Simulation summary

In3GaP2As2 (P-4m2), neutral arsenic vacancy (site 3 of 3), 32-atom cell, μi = μi(pure element) | r2SCAN-L (remark: doubtful: it includes the strain energy of another functional's geometry) | formation energy 2.39 eV
CuHgSI (Pna21), neutral S interstitial, 32-atom cell, from the pure elements | vdW-DF3-opt1 (remark: doubtful: it includes the strain energy of another functional's geometry) | formation energy 0.73 eV
NaHgSe (C2/m), neutral xenon at an interstitial site, 24-atom cell, μi = μi(pure element) | DFT-PBEsol (remark: doubtful: the cell, or its vacuum, may be too small for this result) | formation energy 0.89 eV
RhPt2Bi4 (C2/m), neutral Bi-on-Rh antisite, 28-atom cell, from the pure elements | DFT-HSE06 (remark: doubtful: it includes the strain energy of another functional's geometry) | formation energy 2.53 eV
In4P2AsSb (P-4m2), neutral phosphorus-on-antimony antisite defect, 32-atom cell, μi = μi(pure element) | PET-OMAD-S (machine-learned potential) | formation energy -0.31 eV
MnPtCu2 (P4/mmm), neutral Pt vacancy, 32-atom cell, from the pure elements | DFT-PBEsol | formation energy 2.58 eV
Sn3Ge2Si7 (Cm), neutral silicon vacancy (site 3 of 7), 36-atom cell, μi = μi(pure element) | DFT-HSE06 (remark: doubtful: it includes the strain energy of another functional's geometry) | formation energy 0.49 eV
HfTiP (P31m), neutral phosphorus vacancy (next to 6 Hf and 3 Ti), 27-atom cell, μi = μi(pure element) | rev-vdW-DF2 (remark: doubtful: it includes the strain energy of another functional's geometry) | formation energy 4.61 eV
Cu2In (Fd-3m), neutral boron at an interstitial site, In-rich environment, 24 atoms per supercell | DFT-HSE06 (remark: doubtful: it includes the strain energy of another functional's geometry) | formation energy 2.95 eV
Ca3Mg4La (P4/mmm), neutral Ca vacancy (site 1 of 2), 32-atom cell, from the pure elements | mBEEF (remark: doubtful: it includes the strain energy of another functional's geometry) | formation energy 1.28 eV
Ba2TiNbO6 (P4/mmm), neutral native niobium interstitial, 30-atom cell, μi = μi(pure element) | AM05 (remark: doubtful: it includes the strain energy of another functional's geometry) | formation energy 6.50 eV
Y3RuAu2 (P4/mmm), neutral ruthenium-on-gold antisite defect, 24-atom cell, μi = μi(pure element) | DFT-r2SCAN (remark: doubtful) | formation energy 1.17 eV
BaIrNiAs2 (I-4m2), neutral barium vacancy, 25-atom cell, μi = μi(pure element) | DFT-r2SCAN | formation energy 2.60 eV
W2SeTe3 (P-6m2), neutral selenium vacancy, 48-atom cell, μi = μi(pure element) | TM (remark: doubtful: it includes the strain energy of another functional's geometry) | formation energy 4.08 eV
MgYSn2 (I-42m), neutral magnesium vacancy, 32-atom cell, μi = μi(pure element) | DFT-HSE06 (remark: doubtful: it includes the strain energy of another functional's geometry) | formation energy 1.49 eV
HfCoP (Pnma), neutral hafnium-on-cobalt antisite defect, 24-atom cell, μi = μi(pure element) | r2SCAN+rVV10 | formation energy 2.90 eV